First-principles data

At the r2SCAN+rVV10 level, pyrochlore Hg2Ru2O7 shows a gain of the lowest order found, collinear or not, over the try's own of 0.0 meV per magnetic atom, a gain of a non-collinear order with the crystal held of 0.0 meV per magnetic atom, a gain of a non-collinear order over the lowest collinear one of 0.0 meV per magnetic atom, a gain of a non-coplanar order over the lowest flat or collinear one of 0.0 meV per magnetic atom, a lead of the lowest order, collinear or not, over parallel spins of 121 meV per magnetic atom and a magnetisation with spins free to turn of 0.00 T.

At the DFT-r2SCAN level, rhombohedral Li2Hf2RhPtAlSn (space group R3m, rhombohedral) shows a magnetic moment of 0.0 μB per atom.

According to DFT-HSE06, rhombohedral AlCrO2 (space group R-3m, rhombohedral) has a formation energy of -2.4 eV per atom.

At the constrained RPA (on r2SCAN's bands without spin) level, hexagonal K7Nb4Se12 (space group P-62m, hexagonal) shows a Hund's coupling J in the frontier d bands by constrained RPA of 0.21 eV, a ratio U/W of the frontier d bands by constrained RPA of 1.23 and a repulsion U in the frontier d bands by constrained RPA of 1.8 eV.

According to DFT-HSE06, orthorhombic K2CuMn2(SeH)Se3 (space group Aem2, orthorhombic) has a calculated band gap of 2.5 eV.

At the DFT-r2SCAN level, LaNi3Sb2O12 (space group P-3) shows a bulk modulus of 164 GPa.

According to DFT-r2SCAN, Nb3N2 (space group Immm) has a density of 8.24 g/cm³, an energy above competing phases of 96 meV/atom, a cohesive energy of 6.85 eV/atom and a states at Fermi level of 0.54 per eV per atom.

According to DFT-r2SCAN, Sc3AlCrN5 (space group P3m1) has a calculated least direct gap of 1.17 eV.

According to r2SCAN+rVV10, triclinic Ga2RuO7 (space group P1, triclinic) has a volume of 11 Å³ per atom.

Experimentally, Ca3(BO3)2 (R-3c) has a density of 3.1 g/cm³ (takedaite, measured specific gravity). According to DFT-r2SCAN, Ca3(BO3)2 (space group R-3c) has a density of 3.12 g/cm³, an energy above competing phases of -52 meV/atom and a cohesive energy of 6.39 eV/atom.

According to r2SCAN+U, orthorhombic Cu2Ni2O5 (space group Pna2_1, orthorhombic) has a largest atomic moment of 1.65 μB, a magnetisation of 0.00 T and a lead of parallel spins over the best other order of -27 meV per magnetic atom.

According to DFT-r2SCAN, monoclinic ZnGeSiO5 (space group C2/c, monoclinic) has a formation energy of -2.2 eV per atom.

According to DFT-r2SCAN, orthorhombic Mg3ScAlN4 (space group Pnnm, orthorhombic) has a calculated band gap of 2.1 eV.

According to DFT-PBEsol, orthorhombic BaRhO3 (space group Pnma, orthorhombic) has a formation energy of -1.8 eV per atom.

When Mn2O3 (ζ, perovskite, P-1) is measured, the band gap is 0.45 eV (direct). At the r2SCAN+U level, monoclinic Mn2O3 (space group C2/c, monoclinic) shows a calculated least direct gap of 1.15 eV.

At the r2SCAN+U level, Co3(AsO4)2 (space group P-1) shows a shear modulus of 32 GPa and a Young's modulus of 84 GPa.